Simulation summary

Within GGA-PBEsol, HgBe<sub>3</sub>S<sub>3</sub>Se (R3m, rhombohedral) (-1% uniaxial strain along [11-20]) (remark: doubtful) is found to have a static relative permittivity of 10.7.
Within GGA-PBEsol, CsScS2 (R-3m) is found to have a static relative permittivity of 15.4.
Within r²SCAN, strontium dialuminate (SrAl<sub>4</sub>O<sub>7</sub>) (C2/c, monoclinic) (+1% uniaxial strain along [010]) is found to have a static relative permittivity of 7.3.
Within GAM, zirconium germanate (ZrGeO<sub>4</sub>) (Cmmm, orthorhombic) (+1.5% biaxial strain in the (001) plane) is found to have a static relative permittivity of 41.6.
Within GGA-PBEsol, 3R beta-CuCNS (R3m, rhombohedral) (+2% uniaxial strain along [11-20], other dimensions held) is found to have a static relative permittivity of 5.7.
Within GGA-PBEsol, ordered Ba<sub>0.2</sub>Sr<sub>0.4</sub>Ca<sub>0.4</sub>Te (C2/m, monoclinic) is found to have a static relative permittivity of 12.5.
YAl<sub>2</sub>GaN<sub>4</sub> (Pmm2, orthorhombic) was studied in GGA-PBEsol, where its static relative permittivity equals 11.1.
Within GGA-PBEsol, ordered Mg<sub>0.2</sub>Zn<sub>0.8</sub>S<sub>0.8</sub>Se<sub>0.2</sub> (R3m, rhombohedral) is found to have a static relative permittivity of 8.8.
Na<sub>2</sub>LaScSeS<sub>3</sub> (Pm, monoclinic) (+2% biaxial strain in the (010) plane, other dimensions held) was studied in r²SCAN, where its static relative permittivity equals 19.7.
KGaSnS<sub>4</sub> (I-4, tetragonal) (-1.5% biaxial strain in the (001) plane) was studied in r²SCAN, where its static relative permittivity equals 7.3.
BiGaF<sub>6</sub> (R-3, rhombohedral) was studied in GGA-PBEsol, where its static relative permittivity equals 9.6.
Within r²SCAN, CuAl<sub>2</sub>Se<sub>3</sub>I (Cm, monoclinic) (at 8 GPa) is found to have a static relative permittivity of 7.9.